Calculated properties

At the PBEsol level, the (100) surface of GeSc2Te4 (I-4m2) (8.7 Å thick) shows a surface energy σ of 0.36 J/m2. According to PET-OMAD-S (machine-learned potential), the (11-20) surface of Pb4SnSe5 (R-3m) (8.6 Å film) has a surface energy σ of 0.32 J/m2. According to LDA, the (0001) surface of hcp Ag (P6_3/mmc) (11.8 Å thick) has a surface energy σ of 1.16 J/m2. When Ag (Fm-3m) is measured, the mean surface energy is 1.14 J/m² (crystal-vapor). At the PBEsol level, the (10-10) surface of BiPd (P6_3/mmc) (11.1 Å thick) shows a surface energy σ of 0.80 J/m2. According to PBE, the (010) surface of TiVO4 (Cmmm) (13.1 Å thick) has a surface energy σ of 0.21 J/m2. At the PET-OMat-S (machine-learned potential) level, the (110) surface of SnPtSe4 (Imma) (10.9 Å thick) shows a surface energy σ of 0.41 J/m2. According to EAM (force field), the (001) surface of face-centered cubic Ru (9.5 Å thick) has a surface energy σ of 2.87 J/m2. At the MACE-MPA-0 (machine-learned potential) level, the (10-10) surface of wurtzite AlN (P63mc) (8.1 Å film) shows a surface energy σ of 2.00 J/m2. According to LDA, the (110) surface of Pb2SeS (P4/mmm) (6.1 Å thick) (remark: doubtful: it includes the strain energy of another functional's geometry) has a surface energy σ of 0.23 J/m2. At the PBEsol level, the (010) surface of In3P2Sb (Imm2) (19.3 Å thick) shows a surface energy σ of 0.68 J/m2. At the PET-OMAD-S (machine-learned potential) level, the (11-20) surface of wurtzite InN (P6_3mc) (7.2 Å thick) shows a surface energy σ of 1.41 J/m2. According to PET-OMat-S (machine-learned potential), the (11-20) surface of TaNbC (P3m1) (6.2 Å thick) has a surface energy σ of 3.10 J/m2. According to MACE-MPA-0 (machine-learned potential), the (010) surface of m-ZrO2 (10.5 Å thick) has a surface energy σ of 2.12 J/m2. Experimentally, ZrO2 (monoclinic, P21/c) has a mean surface energy of 1.9 J/m² (surface enthalpy, derived from experimental data). According to LDA, the (110) surface of CoAgAl2 (P4/mmm) (8.1 Å film) (remark: doubtful: it includes the strain energy of another functional's geometry) has a surface energy σ of 1.81 J/m2. According to PBE, the (11-20) surface of GaAlPSb (R3m) (8.3 Å thick) has a surface energy σ of 0.50 J/m2. At the PET-OMat-S+D3(BJ) (machine-learned potential) level, the (11-20) surface of In5P4Sb (R3m) (4.2 Å thick) shows a surface energy σ of 0.59 J/m2. According to PBEsol, the (110) surface of VN (F-43m) (4.6 Å thick) (remark: doubtful: it includes the strain energy of another functional's geometry) has a surface energy σ of 1.78 J/m2. At the PW91 level, the (111) surface of L12 HfRh3 (9.1 Å thick) (remark: doubtful: it includes the strain energy of another functional's geometry) shows a surface energy σ of 2.07 J/m2. At the PBE level, the (110) surface of rock-salt NaCl (15.8 Å thick) (remark: doubtful: it includes the strain energy of another functional's geometry) shows a surface energy σ of 0.34 J/m2. Experimentally, NaCl (Fm-3m) has a surface energy of 0.3 J/m² (in air, splitting). At the PET-MAD-S 1.6 (machine-learned potential) level, the (11-20) surface of SrGaAl (P-6m2) (4.4 Å thick) shows a surface energy σ of 0.95 J/m2. At the PBE level, the (010) surface of NbW2SiGe5 (Cm) (4.7 Å thick) (remark: doubtful: it includes the strain energy of another functional's geometry) shows a surface energy σ of 1.55 J/m2. According to MACE-MPA-0 (machine-learned potential), the (0001) surface of Al2S3 (R-3c) (5.4 Å film) has a surface energy σ of 0.46 J/m2. According to PBEsol, the (0001) surface of ilmenite-type NiTiO3 (13.6 Å thick) has a surface energy σ of 1.54 J/m2. According to r²SCAN+D4, the (11-20) surface of rhombohedral perovskite LaAlO3 (8.0 Å thick) has a surface energy σ of 1.68 J/m2.